Computed values

Cd4SSe3 (Pm-3m), neutral Se vacancy defect (VSe), periodic cell with 32 atoms / PBE (remark: doubtful: the average over energy may be far from the value at the Fermi level itself, and can even change the other way) / density of states N(E) averaged over approximately E_F ± 0.4 eV: 0.126 states/eV per atom
PtTl2 (I4/mcm), neutral interstitial Tl (Tl_{i}), periodic cell with 24 atoms / r2SCAN / density of states N(E) averaged over approximately E_F ± 0.4 eV: 0.409 states/eV per atom
elemental sulfur (S) (Pm-3m) / rev-vdW-DF2 / density of states N(E) averaged over approximately E_F ± 0.4 eV: 0.480 states/eV per atom
GeSi5W3 (Cm), In-for-Si substitution (InSi) (site 5 of 5), sublattice concentration 1/15 / PBE / density of states N(E) averaged over approximately E_F ± 0.4 eV: 0.203 states/eV per atom
C11b tungsten silicide, -3.6% biaxial strain in the (001) plane / revTPSS / density of states N(E) averaged over approximately E_F ± 0.4 eV: 0.149 states/eV per atom
orthorhombic chromium monoboride, W-for-Cr substitution (WCr), sublattice concentration 1/12 / r2SCAN / density of states N(E) averaged over approximately E_F ± 0.4 eV: 0.618 states/eV per atom
HfMo2Si4Ti (Pm), neutral Hf-on-Ti antisite defect (HfTi), periodic cell with 32 atoms / PBEsol (remark: doubtful: the cells may differ in a second way, such as a distortion that only some of them made, so their differences needn't come from the stated change) / density of states N(E) averaged over approximately E_F ± 0.4 eV: 0.575 states/eV per atom
AgCuIn2Pd4 (Pm) / AM05 / density of states N(E) averaged over approximately E_F ± 0.4 eV: 0.332 states/eV per atom
Nb4CN3 (Fmm2), neutral N vacancy (site 2 of 2), 24-atom cell / WC / density of states N(E) averaged over approximately E_F ± 0.4 eV: 0.339 states/eV per atom
N4Ti3Zr (C2/m) / r2SCAN / density of states N(E) averaged over approximately E_F ± 0.4 eV: 0.389 states/eV per atom
Al6TiW (P4/mmm), neutral W-on-Ti antisite defect (WTi), periodic cell with 32 atoms / revTPSS / density of states N(E) averaged over approximately E_F ± 0.4 eV: 0.352 states/eV per atom
BaNb3O6 (Cm) / PBE / density of states N(E) averaged over approximately E_F ± 0.4 eV: 0.411 states/eV per atom
Si2CGe (P3m1), neutral Si vacancy (site 5 of 6), 36-atom cell / PBEsol / density of states N(E) averaged over approximately E_F ± 0.4 eV: 0.255 states/eV per atom
Al3Ru2 (I4/mmm) / LAK / density of states N(E) averaged over approximately E_F ± 0.4 eV: 0.261 states/eV per atom
germanium carbide (GeC) (Imm2) / r2SCAN / density of states N(E) averaged over approximately E_F ± 0.4 eV: 0.278 states/eV per atom
SSe2TeZr2 (P3m1), As-for-Se substitution (AsSe) (site 4 of 4), sublattice concentration 1/12 / vdW-DF-cx (remark: doubtful) / density of states N(E) averaged over approximately E_F ± 0.4 eV: 0.463 states/eV per atom
MgSe2Zn (P4/mmm), Cl-for-Se substitution (ClSe) (next to 4 Mg and 2 Zn), sublattice concentration 1/16 / revPBE / density of states N(E) averaged over approximately E_F ± 0.4 eV: 0.050 states/eV per atom
C4Hf3Zr (Pmmm), Na-for-Zr substitution (NaZr), sublattice concentration 1/4 / PBE / density of states N(E) averaged over approximately E_F ± 0.4 eV: 0.260 states/eV per atom
W2MoN3 (P-6m2), neutral W vacancy, under +2% of biaxial strain in the (0001) plane, 24-atom cell / PBEsol / density of states N(E) averaged over approximately E_F ± 0.4 eV: 0.461 states/eV per atom
C3N3Nb4V2 (C2/m) / PBE / density of states N(E) averaged over approximately E_F ± 0.4 eV: 0.520 states/eV per atom
tungsten hemiboride (W2B) (I4/mcm), neutral W vacancy defect (VW), periodic cell with 24 atoms / PBE / density of states N(E) averaged over approximately E_F ± 0.4 eV: 0.496 states/eV per atom
GePt4Si3 (Pmc2_1), neutral N interstitial (N_{i}), periodic cell with 32 atoms / PBE / density of states N(E) averaged over approximately E_F ± 0.4 eV: 0.237 states/eV per atom
Ge2Si2TiZr (C2), Al-for-Si substitution (AlSi) (10-fold site), 8.33% Al substitution / LDA / density of states N(E) averaged over approximately E_F ± 0.4 eV: 0.372 states/eV per atom
Bi2Pt3S2 (I2_13), neutral Bi vacancy defect (VBi), periodic cell with 28 atoms / PBE / density of states N(E) averaged over approximately E_F ± 0.4 eV: 0.280 states/eV per atom